Simulation summary

An O atom (neighbours Ga at 1.81 Å (which has 4 O), In at 2.15 Å (6 O), In at 2.16 Å (4 O); 2.86 Å from the defect) at an O vacancy holding one H (charge -1; as H on metal; the missing O was bonded to 2 In, 1 Ga and 1 Zn; nearest metals Ga at 2.1 Å, In at 2.1 Å, Zn at 2.4 Å, In at 2.5 Å and In at 3.6 Å) in non-crystalline In–Ga–Zn oxide with [In]:[Ga]:[Zn] = 3:2:1 was studied in LAK on r2SCAN geometries (remark: such values missed their lab check; a learned potential made the glass; metals trap two of the electrons, and in HSE06 such forms are almost never as stable as charge +1; includes a lasting rearrangement of the glass), where its quadrupole coupling C_Q of ¹⁷O equals 4.59 MHz and its field-gradient asymmetry η equals 0.34. cyclo[CH(O)CHCHCHCH]_ads → cyclo[CCH(O)CHCHCH]_ads + H_ads at the ruthenium (10-15) surface was studied in rev-vdW-DF2, where its C-H distance in the transition state (breaking bond) equals 1.55 Å, its magnitude of the transition state's imaginary frequency (rigid slab) equals 933 cm-1, its net Bader charge on the adsorbate in the transition state equals -1.08 e and its zero-point correction to the forward barrier equals -0.19 eV. the hydrolytic cleavage of the Si-Si bond of SiH(SiH3)(OH)-SiH3 in liquid water (cluster model for Si) (direct reaction in pure water with no adduct, 3 more waters included explicitly, alternative to the lowest route found) was studied in PBE0-D3(BJ)/SMD//B3LYP-D4 (remark: this method missed its lab check), where its Gibbs energy barrier at 25 °C (largest rise from the reactants or any minimum reached first) equals 104.7 kJ/mol. Within ωB97M-V//ωB97X-D3(BJ), the gas-phase dissociative electron attachment e⁻ + ZrCl3(OEt) → ZrCl2(OEt)⁻ + Cl (remark: not checked against measurements) is found to have a thermochemical threshold energy at 0 K of 4.04 eV. Within binary-encounter-Bethe (BEB) theory on Hartree-Fock orbitals with an ωB97M-V threshold, gaseous RuFCl (name: chlorofluororuthenium) (remark: not checked against measurements; Hartree-Fock's electronic state may differ from DFT's) is found to have a peak total electron-impact ionization cross section of 8.31 Å² and an electron energy at the peak of the ionization cross section of 86 eV. the reaction Ir(acac)2* + H* → Ir(acac)* + Hacac* on Si-terminated IrSi(011) (axes b < a < c) (Hacac: acetylacetone (enol), acac: acetylacetonate) was studied in optB88-vdW//rev-vdW-DF2 (remark: the same calculation in rev-vdW-DF2 missed its lab check; a much lower path may exist; only an estimate, as no saddle converged), where its activation barrier from the separately adsorbed reactants equals 1.71 eV. Within RPBE//rev-vdW-DF2, the reaction Ti(N(CH3)2)2(Cp)* → Ti(N(CH3)2)2* + (Cp)* on Si-terminated TiSi(210) (axes b < c < a) (remark: the saddle has no imaginary mode on a rigid slab; the surface itself rearranges; DFT didn't follow the whole path) is found to have an activation barrier from the adsorbed reactant of 0.59 eV. gaseous Ge2⁻ (doublet, anion of: digermanium) was studied in ωB97X-D3(BJ), where its Ge-Ge distance equals 2.250 Å. HF on β-Si3N4(10-10) with surface coverages of 4.5 NH2/nm² and 4.5 NH/nm² (not dissociated, surface concentration 0.76E14 cm-2) was studied in CCSD(T)-corrected RPA+rSE//r2SCAN+rVV10 (remark: not checked against measurements), where its adsorption energy (negative if bound) equals -0.69 eV. Within optB88-vdW//rev-vdW-DF2, CH3C(CH2)NC(CH3)NCCH3_ad → CH3CNC(CH3)NC(CH2)CH2_ad + H_ad on δ-Ni2Si (100) (Ni-terminated, axes b < a < c) (remark: not checked against measurements) is found to have a reaction energy (each species adsorbed separately) of 0.41 eV. Within RPBE//rev-vdW-DF2, scission of CH3CH(CH3)CH3* into CH3CH(CH2)CH3* and H* on γ-TiAl(110) terminated by Al is found to have an energy of the transition state relative to the gas-phase reactant of 1.97 eV. the aqueous cleavage of the Si-O bond of Si(OH)3-OSi(OH)3 (a cluster model of SiO2) by HF2⁻ (2 further explicit waters, etchant at 1 mol/L, associative path) was studied in r2SCAN-D4/SMD//B3LYP-D4 (remark: this method missed its lab check; the change with temperature is unreliable), where its log10 of the Eyring rate per bond in s⁻¹ (80 °C, 1 mol/L of etchant) equals 5.8. A Ga atom (neighbours O at 1.86, 1.87, 1.89, 1.92 and 2.13 Å; nearest metal Ga at 2.88 Å; 2.5 Å from the defect) at interstitial H (charge +1; as a hydroxyl; nearest metals Ga at 2.5 Å, In at 2.6 Å, In at 2.7 Å, In at 2.9 Å and Ga at 2.9 Å) in a-InGaZnO4 was studied in r2SCAN ΔSCF (remark: not checked against measurements; a learned potential made the glass; includes a lasting rearrangement of the glass; without the cell's charged background, about 0.2 eV higher per unit of positive charge), where its core-level Ga 2p binding-energy shift (relative to its element's mean in the defect-free film) equals 0.08 eV. Within PBEsol on r2SCAN geometries, the point defect Ru_i in hexagonal titanium silicocarbide (space group P63/mmc, hexagonal) (remark: not checked against measurements) is found to have a solution energy (against bulk Ru) of 0.85 eV. Cp adsorbed on Mo/N-terminated β-Mo2N(001) was studied in RPBE//rev-vdW-DF2 (remark: the same calculation in rev-vdW-DF2 missed its lab check), where its formation energy (against CH4(g) and H2(g)) equals 5.86 eV. Within r2SCAN on r2SCAN+rVV10 geometries, an O atom (in CHO2; bonded to C, and to Zr of the surface; one of 2 alike) of reacted HCOOH (split into CHO2 (on Zr) and H (on O)) on hydroxylated m-ZrO2(-111) at a bridging OH coverage of 4.5 nm⁻² (adsorption density 0.75 nm⁻²) (remark: other products may be lower) is found to have a Bader charge of O (ground state) of -1.23 e, a Bader charge of O (with the core hole, counting its charge) of -0.71 e, an adsorbate's gain of Bader electrons with the core hole (which overstates the charge transfer) of 0.21 and a range of the initial-state O 1s shifts over the like atoms (highest less lowest) of 0.14 eV. Within ωB97M-V//ωB97X-D3(BJ), the gas-phase dissociation GaF3(NCMe)⁻ → GaF3⁻ + MeCN (NCMe: acetonitrile) (remark: not checked against measurements) is found to have a dissociation energy at 0 K of 0.40 eV. polar orthorhombic HfO2 (space group Pca2_1) with 12.5% of the cations replaced by Gd and 12.5% by Nb (zero stress, single Hf24Gd4Nb4O64 SQS cell, homogeneous polarization switching with polar and spacer layers interchanged) was studied in PBEsol (remark: the same calculation in r2SCAN+rVV10 missed its lab check; real films switch at far lower fields), where its intrinsic coercive field from the path's steepest slope (forward) equals 9.2 MV/cm and its intrinsic coercive field from the path's steepest slope (backward) equals 12.9 MV/cm. the 180° domain wall on (11-20) in wurtzite InN (the armchair inversion boundary, at +4% biaxial strain across the polar axis) was studied in r2SCAN+rVV10 (remark: not checked against measurements; one structure has almost no gap), where its wall energy equals 197.6 mJ/m² and its barrier for the whole wall to move one step equals 120.0 mJ/m². Within r2SCAN on r2SCAN+rVV10 geometries, a C atom (bonded to 3 H and N; one of 2 alike) of intact adsorbed HNMe2 on amorphous Al2O3 with 7.2 OH per nm² (coverage 0.90 per nm²) (remark: one small patch, and a learned potential made the glass; the surface is metastable, as it has a lower form) is found to have a Bader charge of C (ground state) of 0.24 e, a Bader charge of C (with the core hole, counting its charge) of -0.80 e, an adsorbate's gain of Bader electrons with the core hole (which overstates the charge transfer) of 0.09 and a range of the initial-state C 1s shifts over the like atoms (highest less lowest) of 0.06 eV. A surface O atom (bonded to 3 Ti; 1.9 Å below the surface's top heavy atom; one of 12 alike) of fluorinated (110) face of rutile-phase TiO2 carrying 5.2 terminal and 5.2 bridging fluorine atoms per square nanometer was studied in PBEsol ΔSCF on r2SCAN+rVV10 geometries (remark: its lab check passed, but had no case like this; one of several forms of this termination; the surface is metastable, as it has a lower form), where its core-level O 1s binding energy (from the vacuum level, calibrated to one measured line) equals 537.41 eV and its core-level O 1s binding-energy shift (relative to the substrate's own line) equals 0.37 eV. A C atom (in C4H13N2OZr; bonded to 3 H and N; C-N 1.47 Å; one of 3 alike) of the adsorbed product of the step O-Zr(NMe2)3* + H2O → O-Zr(NMe2)2(OH)* + HNMe2 (earlier: Zr(NMe2)4 binds at O-H and loses NMe2 as HNMe2) on SiO2(101) (α-cristobalite, single SiOH: 4.9 nm⁻²) (adsorption density 0.61 nm⁻²) was studied in r2SCAN on r2SCAN+rVV10 geometries (remark: the product may have lower forms), where its Bader charge of C (ground state) equals 0.34 e, its Bader charge of C (with the core hole, counting its charge) equals -0.78 e, its adsorbate's gain of Bader electrons with the core hole (which overstates the charge transfer) equals 0.10 and its range of the initial-state C 1s shifts over the like atoms (highest less lowest) equals 0.17 eV. Within r2SCAN, a Ga atom (bonded to 5 O; 2.74 Å from the defect) at interstitial H (charge -1; as a hydroxyl; nearest metals Zn at 2.3 Å, In at 2.6 Å, Ga at 2.7 Å, In at 2.8 Å and Ga at 2.8 Å) in amorphous In-Ga-Zn oxide (In:Ga:Zn = 1:1:4) (remark: such values missed their lab check; a learned potential made the glass; it may ionize in a larger cell; metals trap two of the electrons, and in HSE06 such forms are almost never as stable as charge +1) is found to have a quadrupole coupling C_Q of ⁷¹Ga of 21.4 MHz and a field-gradient asymmetry η of 0.36. Within r2SCAN+rVV10, AlEt3 adsorbed on bare β-Ga2O3(010) (coverage 0.73 per nm², intact) (remark: partly dissociated, with a bond stretched by over 18%; the surface is metastable, as it has a lower form; at best metastable, as a reacted form is lower in r2SCAN+rVV10) is found to have a net Bader charge on the adsorbate of 0.44 e and a vacuum level shift on adsorption of -0.81 eV. Within ωB97M-V//ωB97X-D3(BJ), the gas-phase dissociation BCl2(NEt2)⁺ → BCl2 + NEt2⁺ (rearranged) (remark: not checked against measurements) is found to have a dissociation energy at 0 K of 1.62 eV. Within scalar-relativistic CCSD(T), a single gas-phase pair of neutral Tc and Ba atoms (collision: head-on, energy: CM frame, electronic state: lowest found) (remark: not checked against measurements; less sure, as one determinant describes the pair poorly) is found to have a distance of closest approach (at 1 eV) of 2.009 Å, a distance of closest approach (at 3 eV) of 1.886 Å and a distance of closest approach (at 3000 eV) of 0.517 Å. Within r2SCAN+rVV10, an unsupported 8-cation-layer slab model of the (110) surface of cubic fluorite CeO2 (Fm-3m) (surface loading of 6 H2O for every 42 Å² of each face) (remark: not checked against measurements) is found to have a mean bond length in cation layer 1 (counted from the surface, mean of both faces) of 2.342 Å, a mean bond length in cation layer 2 (counted from the surface, mean of both faces) of 2.345 Å, a mean bond length in cation layer 3 (counted from the surface, mean of both faces) of 2.351 Å and a mean bond length in cation layer 4 (counted from the surface, mean of both faces) of 2.350 Å. Within r2SCAN+rVV10, MoOCl4 adsorbed on a full inhibitor layer of acetic acid (bound by AcOH → C2H3O* + O* + ½ H2; 3.9 per nm²) on bare (110) face of molybdenum (simulation cell cross-section 1.54 nm²) is found to have a shortest distance from the molecule's Cl to the surface's Mo of 2.61 Å, a height of the precursor's Mo above the undisturbed layer's top heavy atom of 0.9 Å and a net Bader charge of the adsorbed molecule of -0.79 e. The point defect In_Ni in orthorhombic nickel monosilicide (space group Pnma, orthorhombic) was studied in PBEsol + defect scattering theory (remark: not checked against measurements; may not be converged with the cell's size), where its residual resistivity in the dilute limit (averaged over directions) equals 8.47 μΩ cm per at.%. Within PBEsol + Landauer transport, interstitial H at the Σ3 (112)[1-10] STGB in CsCl-structured NiAl (4.98 solute atoms/nm²) (remark: the same calculation in r2SCAN missed its lab check on pure metals' clean boundaries) is found to have a specific resistance added to the clean boundary's of 0.063 fΩ m², a specific resistance of 0.343 fΩ m², a mean electron reflection probability of 26.5 % and a Landauer conductance per area of 0.7716 ×10¹⁵ S/m². an interstitial O2 molecule in amorphous Ga-Zn oxide (Ga:Zn = 1:1) (charge -1, as a superoxide ion, with O bonded to Ga at 2.09 Å, and O bonded to Zn at 2.23 Å) was studied in r2SCAN (remark: a learned potential made the glass), where its O-O bond length equals 1.319 Å, its highest harmonic wavenumber of the defect's atoms, with the host held equals 1186 cm-1 and its mean Bader charge of that O equals -0.40 e. The point defect O_i in α-calcium fluoride was studied in r2SCAN (remark: the spin is unsure; a lower state may be missing; the guest may have taken a host atom's site), where its unpaired electrons (charge -1) equals 1, its unpaired electrons (charge -2) equals 0.0 and its local moment on the O atom (charge -1, in its PAW sphere) equals 0.67 μB.